With r²SCAN, we obtain for rock-salt TlCl [Fm-3m] a calculated electronic band gap of 2.7 eV. Experiment gives TlCl (Pm-3m) a band gap of 3.22 eV (indirect).

Calculations on ordered In0.2Ga0.8As [R3m] with HSE yield a calculated electronic band gap of 0.9 eV. In the lab, In0.2Ga0.8As (alloy, F-43m) shows a band gap of 1.13 eV (film, 300 K, direct, epitaxial single crystal on (100) GaAs, n = 1e17 to 1e18 cm-3, electroreflectance).

With mBJ, we obtain for CdIn2Se4 [P-42m] (+0.5% biaxial strain in the (001) plane) a calculated electronic band gap of 1.9 eV. Experiment gives unstrained CdIn2Se4 (α, P-42m) a band gap of 1.55 eV (indirect, photoconductivity).

With GFN1-xTB (tight binding), we obtain for zirconium molybdenum sulfide (ZrMoS4) [P-6m2] ((0001) biaxial strain, ε = -2.4%) (remark: doubtful: it relaxed to a cell whose proportions differ from the given one's by over 8%) a calculated electronic band gap of 0.4 eV.

Calculations on Eu3FeO [Pm-3m] with GGA-PBE yield a calculated electronic band gap of 0.0 eV.

Calculations on NaPAsI [P4mm] with HSEsol yield a calculated electronic band gap of 1.3 eV.

With GGA-PBE, we obtain for Mg4Ga2O7 [P63/mmc] a calculated electronic band gap of 2.7 eV.

With optB88-vdW, we obtain for sodium lithium niobium oxide (Na3LiNb4O12) [C2] a calculated electronic band gap of 3.8 eV.